Simulation summary

monoclinic Li2Cd3GeTe3Se2S (space group No. 8) by r2SCAN+rVV10 -> shear modulus of elasticity 12 GPa, modulus of elasticity 31 GPa
trigonal Ge2Te3 (space group No. 162) by r2SCAN meta-GGA -> shear modulus of elasticity 11 GPa, modulus of elasticity 27 GPa
ZnIn3N4 (space group P-43m) by r2SCAN+rVV10 -> shear modulus of elasticity 44 GPa, modulus of elasticity 119 GPa
orthorhombic Rb2HgGe (space group No. 63) by r2SCAN meta-GGA -> shear modulus of elasticity 7 GPa, modulus of elasticity 18 GPa
Tl6UO12 (space group R-3) by r2SCAN meta-GGA -> shear modulus of elasticity 35 GPa, modulus of elasticity 96 GPa
MnPtGa (space group F-43m) by r2SCAN meta-GGA -> shear modulus of elasticity 29 GPa, modulus of elasticity 81 GPa
rhombohedral AgPa3N4S2 (space group No. 160) by r2SCAN meta-GGA -> shear modulus of elasticity 22 GPa, modulus of elasticity 63 GPa
rock salt lanthanum phosphide by r2SCAN+rVV10 -> shear modulus of elasticity 49 GPa, modulus of elasticity 121 GPa
monoclinic Ti2TaWC4 (space group No. 10) by r2SCAN meta-GGA -> shear modulus of elasticity 222 GPa, modulus of elasticity 537 GPa
trigonal HfAs2S2 (space group No. 164) by r2SCAN+rVV10 -> shear modulus of elasticity 25 GPa, modulus of elasticity 59 GPa
orthorhombic LuSe2S (space group No. 63) by r2SCAN+rVV10 -> shear modulus of elasticity 34 GPa, modulus of elasticity 86 GPa
triclinic Ga2Al3SeI8Br (space group No. 1) by r2SCAN meta-GGA -> shear modulus of elasticity 3 GPa, modulus of elasticity 7 GPa
Co3BeSi4 (space group R3m) by r2SCAN meta-GGA -> shear modulus of elasticity 78 GPa, modulus of elasticity 207 GPa
Ti2V2W3Zn (space group P4/mmm) by DFT-LDA -> shear modulus of elasticity 58 GPa, modulus of elasticity 158 GPa
orthorhombic NiZn2 (space group No. 71) by r2SCAN meta-GGA -> shear modulus of elasticity 47 GPa, modulus of elasticity 127 GPa
cubic Lu2Y2C3 (space group No. 199) by r2SCAN meta-GGA -> shear modulus of elasticity 32 GPa, modulus of elasticity 86 GPa